DFT results

With PBEsol, we obtain for rhombohedral CdGa4Sb4S (R3m, rhombohedral) (uniaxial strain ε = +2.4% along [11-20]) an energy relative to the unstrained cell of 3.446 meV/atom and a uniaxial stress, positive in tension of 1.728 GPa.
With PET-OMat-S (machine-learned potential), we obtain for hexagonal HfMnC (P-62m, hexagonal) (ε_biax = -0.8% in the (0001) plane) an energy relative to the unstrained cell of 2.304 meV/atom and a mean in-plane stress, positive in tension of -4.141 GPa.
Calculations on orthorhombic Sr4In2Zn6Sn3Ge5 (Fmm2, orthorhombic) (ε_biax = -1.5% in the (001) plane) with HSE06 yield an energy relative to the unstrained cell of 3.939 meV/atom and a mean in-plane stress, positive in tension of -1.873 GPa.
With SevenNet-0 (machine-learned potential), we obtain for tetragonal PtNi6Au (P4/mmm, tetragonal) ((001)-plane biaxial strain: -2.25%, cell clamped out of plane) an energy relative to the unstrained cell of 18.04 meV/atom and a mean in-plane stress, positive in tension of -11.14 GPa.